Simulation summary

DFT-PBE run on Ag3Au3Bi2 in Pm, 1.5 GPa finished: DOS within ~0.2 eV of E_F = 0.373 states/eV per atom